Computed values

At the r2SCAN+rVV10 level, MoOF4 adsorbed on a full inhibitor layer of aniline (bound by aniline + OH* → C6H6N* + H2O; 4.5 per nm²) on amorphous Al2O3 surface bearing 7.2 OH groups per nm² (1.11 nm² surface unit cell) (remark: one patch of a glass that a learned potential made; the slab has a lower form) shows a shortest distance from the molecule's Mo to an inhibitor's H of 2.90 angstrom, a z-position of the precursor Mo relative to the top heavy atom of the undisturbed layer of 2.2 angstrom and a net Bader charge on the adsorbed molecule of -0.27 e.
At the r2SCAN+rVV10 level, tricarbonyl(cycloheptatriene)molybdenum adsorbed on a full inhibitor layer of butanal (bound by butanal → C4H7O* + ½ H2; 5.9 per nm²), less one molecule per cell, on clean Mo(110) (1.54 nm² surface unit cell) shows a shortest distance from the molecule's Mo to an inhibitor's H of 3.30 angstrom, a z-position of the precursor Mo relative to the top heavy atom of the undisturbed layer of 2.2 angstrom and a net Bader charge on the adsorbed molecule of -0.04 e.
According to r2SCAN+rVV10, MoO2Cl2 adsorbed on a full inhibitor layer of aniline (bound by aniline → C6H6N* + H*; 4.5 per nm²) on bare C54-TiSi2(001) (1.57 nm² cell) (remark: it binds more strongly between the inhibitors; the slab has a lower form) has a shortest distance from the molecule's Mo to an inhibitor's H of 3.20 angstrom, a z-position of the precursor Mo relative to the top heavy atom of the undisturbed layer of 3.0 angstrom and a net Bader charge on the adsorbed molecule of -0.22 e.
According to r2SCAN+rVV10, bis(cyclopentadienyl)dihydridomolybdenum adsorbed on a full inhibitor layer of (dimethylamino)trimethylsilane (bound by SiMe3(NMe2) → SiC5H14N* + ½ H2; 2.0 per nm²) on clean W(110) (1.48 nm² surface unit cell) has a shortest distance from the molecule's Mo to an inhibitor's H of 3.20 angstrom, a z-position of the precursor Mo relative to the top heavy atom of the undisturbed layer of 2.2 angstrom and a net Bader charge on the adsorbed molecule of 0.00 e.